DFT results

cyclo[C(CH2CH3)CH2CH2CH2CH] adsorbed on Ni/Si-terminated NiSi(010) (axes b < a < c) | optB88-vdW//rev-vdW-DF2 (remark: the same calculation in rev-vdW-DF2 missed its lab check on binding energies) | adsorption Gibbs free energy ΔG_ads(T, p) at T = 200 °C and p = 10 Pa, harmonic approximation -0.50 eV | adsorption Gibbs free energy ΔG_ads(T, p) at T = 300 °C and p = 10 Pa, harmonic approximation -0.21 eV | adsorption Gibbs free energy ΔG_ads(T, p) at T = 400 °C and p = 10 Pa, harmonic approximation 0.08 eV
gas-phase ion-pair formation e⁻ + Mo(NtBu)(NMe2) → Mo(NMe2)⁻ + NtBu⁺ (rearranged) + e⁻ | ωB97M-V//ωB97X-D3(BJ) (remark: not checked against measurements) | thermochemical threshold at 0 K 9.95 eV
monoclinic hafnium dioxide (space group No. 14), C_{O}, on O bonded to 3 Hf at 2.08 Å on average, magnetization 0 μB per cell at charge +6 and 1 μB per cell at charge +5 | hybrid DFT (HSE06) (remark: it has rearranged away from the named sites; one charge is never the lowest (negative U); an unsure charge correction; the host also self-traps holes; such barriers missed their lab check, and real ones can be far lower) | classical hole capture barrier at charge +5 from the configuration coordinate diagram 0.05 eV | Marcus barrier height for hole trapping at the defect with charge +5 0.09 eV
gaseous GaMe3 | PBE0-D3(BJ) | d(Ga-C), centre to ligand 1.963 Å | IAO charge on the central Ga 0.96 e | Bader charge of the central Ga atom 1.32 e
Mg-doped antipolar orthorhombic Pbca Hf₀.₅Zr₀.₅O₂ with 3.12% Mg on the cation sites and 1.56% charge-compensating O vacancies on the O sites, +3% biaxial strain relative to the polar phase's (111) plane, lowest-energy orientation for this phase, one Zr₁₆Hf₁₅MgO₆₃ SQS cell | r²SCAN+rVV10 (remark: not checked against measurements) | ΔE relative to the polar Pca2_1 film 6.7 meV per formula unit
amorphous In-Ga-Zn oxide (In:Ga:Zn = 2:1:2), Zn atom (bonded to 4 O and 1 H; to 4 O without the defect; 1.75 Å from the defect) at interstitial H (charge -1; as H on metal; nearest metals Zn at 1.6 Å, Zn at 1.7 Å, Ga at 2.8 Å, Zn at 3.3 Å and Ga at 3.3 Å) | DFT (r2SCAN) (remark: such values missed their lab check; a learned potential made the glass; usually not the lowest form at this charge) | nuclear quadrupole coupling constant C_Q of ⁶⁷Zn 21.3 MHz | ηQ 0.27
H interstitial in an Mo(110)/amorphous Al₂O₃/Mo(110) stack, at a depth of 2.7 Å into the electrode from interface 1, 8.9×10¹³ cm⁻² | LAK (remark: one site in one model; unstable Bader basins) | net Bader charge of the H atom -0.63 e
0.25 ML O(hcp)/Ru(0001) in the (2×2) phase, reaction Pt(MeCp)Me3 → C9H15Pt* + H* (dissociative adsorption), lateral cell area of 1.01 nm² | RPBE//r²SCAN+rVV10 (remark: not checked against measurements) | ΔE_ads before reaction (negative if bound) 0.36 eV | reaction energy ΔE, separated reactants → product 1.74 eV | reaction energy for the lowest-energy site found, from separated reactants to product 1.27 eV
tetragonal PbTiO₃(001) film (space group P4mm) between two short-circuited SrO-terminated SrRuO₃(001) electrodes, 21 cation planes thick, ending in TiO2, cubic perovskite SrRuO3 strained to fit the film, abrupt single-domain model, planes counted from the interface that the polarization points away from | r²SCAN+rVV10 (remark: not checked against measurements) | mean cation Bader charge q_Bader in cation plane 13 2.32 e | mean cation Bader charge q_Bader in cation plane 14 1.44 e | mean cation Bader charge q_Bader in cation plane 15 2.32 e | mean cation Bader charge q_Bader in cation plane 16 1.44 e | mean cation Bader charge q_Bader in cation plane 17 2.32 e | mean cation Bader charge q_Bader in cation plane 18 1.44 e
YNiSi3 (space group Cmmm), r2SCAN structure, axes a < c < b | PBEsol + Boltzmann transport with a constant mean free path (remark: the same calculation in r2SCAN missed its lab check; a component's sign depends on the scattering that is assumed; so anisotropic that a polycrystal's value can lie far from the mean) | ordinary RH at 295 K (H ∥ a, low-field limit, negative if electron-like) -0.710 ×10⁻¹⁰ m³/C | ordinary low-field Hall coefficient RH for B ∥ b at 295 K (negative for electrons) 4.85 ×10⁻¹⁰ m³/C | weak-field ordinary Hall constant at 295 K for a c-axis field (positive if hole-like) -3.97 ×10⁻¹⁰ m³/C | direction-averaged initial slope dρ_H/dB of the ordinary Hall resistivity at 295 K (negative if electron-like) 0.057 ×10⁻¹⁰ m³/C
diamond cubic silicon, Au_{Si}, charge 0, spin 1/2, about C1 symmetry, nucleus: Si with 4 Si at 2.35 to 2.36 Å, 7.79 Å from the atom with the most spin | r²SCAN on HSE06 geometries (remark: not the lowest state that a search found; the ground state is unsure) | integrated spin magnetization in the atom's Voronoi volume 0.031 electrons
4H-silicon carbide, Hᵢ-P_{Si}, 4H polytype, charge +1, spin 1/2, on the hexagonal site of Si, about C3v symmetry, nucleus: Si with 4 C at 1.86 to 1.93 Å, 2.65 Å from the atom with the most spin, mean of 3 alike | DD-PBE0 on HSE06 geometries (remark: this charge is never the stable one; the isotropic part lacks core polarization) | Si-29 contact hyperfine constant -42.8 MHz | silicon-29 dipolar hyperfine coupling constant (A∥ − A_iso)/2 -1.14 MHz